DFT results

* α-cristobalite SiO2(101) with 4.9 single silanols per nm², surface O atom (bonded to H, and to C of the adsorbate; accepting an H bond from O, donating an H bond to O; 1.0 Å above the adsorbate-free surface's top heavy atom) beside reacted HCHO (turned into CH3O2 (with OH from the slab, on Si)), coverage 0.61 per nm²: r2SCAN ΔSCF on r2SCAN+rVV10 geometries (remark: its lab check passed, but had no case like this; other products may be lower) core-level O 1s binding energy (from the vacuum level of the adsorbate-free surface, calibrated to one measured line) 538.72 eV, core-level O 1s binding-energy shift (relative to the substrate's own line) 0.75 eV, initial-state part of the O 1s shift (relative to the substrate's own line) 0.28 eV, final-state (screening) part of the O 1s shift (relative to the substrate's own line) 0.47 eV